Computed values

When InRbS2 (space group I4/mcm) is calculated with PBEsol, the hole mass (harmonic mean over directions) is 0.716 m_e, the shear modulus (Hill average) is 14.43 GPa, the Young's modulus (Hill average) is 36.34 GPa, the elastic constant C11 is 45.83 GPa and the elastic constant C12 is 9.39 GPa.

We ran SOGGA on SnTaAsO6 (space group P312) and found that its hole mass (harmonic mean over directions) is 1.367 m_e.

We ran r2SCAN on NaTlCdS2 (space group C2/m) and found that its hole mass (harmonic mean over directions) is 0.497 m_e, its shear modulus (Hill average) is 12.28 GPa, its Young's modulus (Hill average) is 32.01 GPa, its Poisson's ratio (Hill average) is 0.304 and its longitudinal speed of sound in a polycrystal is 2.910 km/s.

We ran r2SCAN on CrPb2SbO6 (space group C2/m) and found that its hole mass (harmonic mean over directions) is 1.581 m_e, its shear modulus (Hill average) is 78.85 GPa, its Young's modulus (Hill average) is 205.3 GPa, its largest spin moment on one atom is 2.567 μB, its Poisson's ratio (Hill average) is 0.302 and its longitudinal speed of sound in a polycrystal is 5.533 km/s.

We ran PBEsol on AuLiO2 (space group C2/m) (remark: doubtful) and found that its hole mass (harmonic mean over directions) is 1.661 m_e.

We ran LMBJ on InSbO3 (space group R3m) and found that its hole mass (harmonic mean over directions) is 2.442 m_e.

When KSbS (space group P2_1/m) is calculated with LDA (remark: doubtful), the hole mass (harmonic mean over directions) is 0.463 m_e.

When Li7O2Cl3 (space group I4/mmm) is calculated with WC (remark: doubtful), the hole mass (harmonic mean over directions) is 1.637 m_e.

When AlScY4N6 (space group C2/m) is calculated with PBEsol (remark: doubtful: the gap is so narrow that the bands may be inverted), the hole mass (harmonic mean over directions) is 0.406 m_e.

We ran r2SCAN+rVV10 on PbNa2GeTe3Se (space group Cm) and found that its hole mass (harmonic mean over directions) is 0.453 m_e and its energy of mixing from Na2PbGeSe4 and Na2PbGeTe4 in the Cm structure is -3.866 meV/atom.

We ran r2SCAN on Zn2Hg2MgS5 (space group Imm2) and found that its hole mass (harmonic mean over directions) is 0.439 m_e.

When AgK3Cl4 (space group Cmmm) is calculated with mTASK (remark: doubtful), the hole mass (harmonic mean over directions) is 8.357 m_e.

We ran PBEsol on Al2In3P2As3 (space group R3m) and found that its hole mass (harmonic mean over directions) is 0.124 m_e, its shear modulus (Hill average) is 32.88 GPa, its Young's modulus (Hill average) is 84.59 GPa, its elastic constant C11 is 116.0 GPa and its elastic constant C12 is 43.85 GPa.

We ran r2SCAN+D3(BJ) on KH4WNS4 (space group I-4) (remark: doubtful) and found that its hole mass (harmonic mean over directions) is 2.978 m_e.

We ran PBEsol on Sr2Pb (space group Fm-3m) and found that its hole mass (harmonic mean over directions) is 0.423 m_e, its shear modulus (Hill average) is 15.23 GPa, its Young's modulus (Hill average) is 37.93 GPa, its elastic constant C11 is 51.37 GPa and its elastic constant C12 is 11.57 GPa.

When Cd2SnSiP4 (space group I-4) is calculated with PBEsol+D3, the hole mass (harmonic mean over directions) is 0.287 m_e.

When PbMgCs2S4 (space group I-42m) is calculated with r2SCAN, the hole mass (harmonic mean over directions) is 0.847 m_e.

When Mo2SrO4 (space group I4_1/amd) is calculated with r2SCAN, the hole mass (harmonic mean over directions) is 1.164 m_e and the largest spin moment on one atom is 1.743 μB.

We ran r2SCAN+rVV10 on Zn2Cd3MgO6 (space group P3m1) and found that its hole mass (harmonic mean over directions) is 0.479 m_e.

When GaAl3Mg2O8 (space group Cm) is calculated with r2SCAN (remark: doubtful), the hole mass (harmonic mean over directions) is 1.347 m_e.

We ran rVV10 on Pt2ZrSSe5 (space group Cm) and found that its hole mass (harmonic mean over directions) is 0.494 m_e.

When HgAlSI (space group P3m1) is calculated with WC, the hole mass (harmonic mean over directions) is 0.545 m_e.

When InYKCsCl6 (space group R3) is calculated with optB88-vdW (remark: doubtful), the hole mass (harmonic mean over directions) is 1.121 m_e.

When CuBeF4 (space group P2_1/c) is calculated with r2SCAN (remark: doubtful), the hole mass (harmonic mean over directions) is 4.827 m_e.